Calculations on tetragonal TiNbS in P4/nmm with r2SCAN, from the Fermi surface yield a mean plasma frequency of 4.00 eV.
With r²SCAN, we obtain for trigonal MgBe2N2 in P-3m1 a formation energy of -1.21 eV per atom.
Calculations on Y3C2Cl in P-3m1 (wavelength: 850, thickness: 600, diameter: 5, bias: 1.2, gap: HSE06, bands: hse06) with HSE06, with r2SCAN's spin-orbit correction yield a calculated band gap in the photodiode of 0.93 eV.
With r2SCAN+rVV10, we obtain for tetragonal CaCu2Si2 in I4/mmm a density of 4.66 g/cm³, an energy above competing phases of -35 meV/atom, a cohesive energy of 4.46 eV/atom and a states at Fermi level of 0.29 per eV per atom.
Calculations on the monoclinic Ba2LaGaO5(301) surface in P21/c with r²SCAN yield an ionization potential of 4.02 eV.
Calculations on tetragonal K3MgP in P4/nmm with r²SCAN yield a density of 1.33 g/cm³, an energy above competing phases of 46 meV/atom, a cohesive energy of 1.97 eV/atom and a states at Fermi level of 0.26 per eV per atom.
With r2SCAN+U, we obtain for rhombohedral FeGaAl2O6 in R3 a density of 4.99 g/cm³ and an energy above competing phases of 30 meV/atom.
With r²SCAN, we obtain for rhombohedral LiLaSn3Te5 in R3m a density of 5.75 g/cm³, an energy above competing phases of 27 meV/atom and a cohesive energy of 3.45 eV/atom.
With r2SCAN+rVV10, from the optical spectrum, we obtain for tetragonal LaIn14As in P4/mmm a plasma energy of the free electrons of 6.93 eV.
Calculations on tetragonal BaCd4S5 in P-4m2 with r2SCAN+rVV10 yield a density of 4.87 g/cm³, an energy above competing phases of 46 meV/atom and a cohesive energy of 3.38 eV/atom.
Calculations on the tetragonal Ag2MgSiS4(112) surface in I-4 with r2SCAN+rVV10 yield a surface energy of 0.73 J/m².
With Boltzmann equation in r2SCAN+rVV10, we obtain for monoclinic KAl2GeAs in P21/c a share of the lattice thermal conductivity that is tunnelling between modes at 300 K by the Boltzmann equation in r2SCAN of 5.42 %, a ratio of the lattice thermal conductivity in r2SCAN with dispersion forces at 300 K in the best direction to that in the worst of 2.6, a lattice thermal conductivity in r2SCAN with dispersion forces at 300 K in the worst direction of 2.75 W/(m K), a mean width of the phonons, as a share of their frequency, in r2SCAN with dispersion forces at 300 K of 1.1 % and a mean lattice thermal conductivity at 300 K by the Boltzmann equation in r2SCAN of 5.48 W/(m K).
With r²SCAN, we obtain for triclinic ZrMo6S8 in P1 a volume of 18.5 Å³ per atom.
With r²SCAN, we obtain for rhombohedral ScRh(BO3)2 in R-3 a net magnetic moment of 0.00 μB per atom.
Calculations on cubic NaLaSn6 in Fm-3m with r²SCAN yield a volume of 27.1 Å³ per atom.
Calculations on monoclinic Zn2Sn2As3P in C2 with strained cells' levels (r2SCAN, without spin-orbit coupling) yield a holes' deformation potential of 1.9 eV.
Calculations on monoclinic ordered In0.4Al0.6Sb in C2 (carriers: electrons) with full matrix elements in PBEsol, on HSE06's bands (remark: not converged) yield an electron mobility from full matrix elements of 2100 cm²/(V s).
Calculations on YZr2N3 in I4/mmm with anisotropic Eliashberg theory in r2SCAN yield a superconducting temperature by anisotropic Eliashberg theory in r2SCAN, with any correction for spin-orbit coupling of 8.4 K.
With rev-vdW-DF2, we obtain for monoclinic LiMg2SbP in P21 a net magnetic moment of 0.00 μB per atom.
With Meep, on r2SCAN, we obtain for tetragonal Er4Al in I4/mmm a wire-grid extinction ratio at 193 nm of 10.5 dB and a wire-grid transmittance at 193 nm of 23 %.
With HSE06, we obtain for InN (indium nitride) a calculated least direct gap of 0.67 eV. Experiment gives it a band gap of 0.67 eV.
With r²SCAN, we obtain for orthorhombic ordered In0.5Al0.5P in I212121 a formation energy of -0.56 eV per atom.
With r²SCAN, we obtain for CdTeO3 in Pbca a density of 6.34 g/cm³, an energy above competing phases of 54 meV/atom and a cohesive energy of 3.56 eV/atom. Measurements on CdTeO3 (cubic) find a density of 5.99 g/cm³.
Calculations on tetragonal Tl2Ca2Pb2Mg3Ge4S16 in I-42d with HSE06 yield a calculated band gap of 3.35 eV.